Simulation summary

Ti₂NAs in P6₃/mmc, #194, neutral As vacancy defect, simulation box of 32 atoms
functional: DFT (PBEsol)
average DOS within approximately ±0.4 eV of the Fermi level: 0.472 states/eV per atom

Ni₂BiSbAs₂ in P2₁, #4
functional: HSE06 hybrid DFT
average DOS within approximately ±0.4 eV of the Fermi level: 0.265 states/eV per atom

HfZr₂TaSe₈ in C2/m, #12
functional: mBEEF
average DOS within approximately ±0.4 eV of the Fermi level: 0.292 states/eV per atom

In₂CuMnS₄ in I4̄2m, #121
functional: rMS-RPBEl
average DOS within approximately ±0.4 eV of the Fermi level: 0.344 states/eV per atom
degree of spin polarisation around E_F: -44.03 %
maximum site-projected spin moment: 4.186 μ_B

Ti4IrRh in P4/mmm
functional: DFT (PBEsol)
average DOS within approximately ±0.4 eV of the Fermi level: 0.583 states/eV per atom

Sn₃SbBi₃ in P1̄, #2, neutral Sn vacancy defect (site 2 of 3), simulation box of 28 atoms
functional: optB88-vdW
average DOS within approximately ±0.4 eV of the Fermi level: 0.547 states/eV per atom

HfAu₄Hg in C2/m, #12
functional: r2SCAN meta-GGA
remark: doubtful: it relaxed to a cell whose proportions differ from the given one's by over 8%
average DOS within approximately ±0.4 eV of the Fermi level: 0.311 states/eV per atom

Ti₂Ni₂Cu₂InAl in P4̄m2, #115, neutral Ti vacancy defect (8-fold site), simulation box of 32 atoms
functional: r2SCAN+rVV10
average DOS within approximately ±0.4 eV of the Fermi level: 0.553 states/eV per atom

PtAgCu₃ in I4mm, #107, neutral Pt-on-Cu antisite (next to 9 Cu and 4 Pt), simulation box of 25 atoms
functional: HISS
average DOS within approximately ±0.4 eV of the Fermi level: 0.286 states/eV per atom

TiMo₃S₇Te in P3m1, #156
functional: DFT-LDA
average DOS within approximately ±0.4 eV of the Fermi level: 0.300 states/eV per atom

Mo3VS7Te in Pm, Br substituting for S (site 7 of 7), 1 in 14
functional: SG4
average DOS within approximately ±0.4 eV of the Fermi level: 0.242 states/eV per atom

Y-124 (Y124)
functional: HSE12s
average DOS within approximately ±0.4 eV of the Fermi level: 0.160 states/eV per atom

EuAl₃B₄O₁₂ in R32, #155, F at the O position (site 2 of 3), site fraction 1/24
functional: HSE06 hybrid DFT
remark: doubtful: the cell's symmetry or starting geometry may have kept it from a lower structure
average DOS within approximately ±0.4 eV of the Fermi level: 0.070 states/eV per atom
degree of spin polarisation around E_F: 100 %
maximum site-projected spin moment: 6.404 μ_B

Sc4SbTe4 in C2/m, neutral Te vacancy (4-fold site), 27-atom cell
functional: HSE06 hybrid DFT
average DOS within approximately ±0.4 eV of the Fermi level: 0.378 states/eV per atom

La3Ir7Cu2 in C2/m, neutral Ir vacancy (7-fold site), 36-atom cell
functional: r2SCAN meta-GGA
average DOS within approximately ±0.4 eV of the Fermi level: 0.620 states/eV per atom

CoNi₇Si₂Ge₂ in Pm, #6, Al at the Ni position (next to 1 Co, 1 Ge, 7 Ni and 4 Si), site fraction 1/14
functional: optB88-vdW
average DOS within approximately ±0.4 eV of the Fermi level: 0.462 states/eV per atom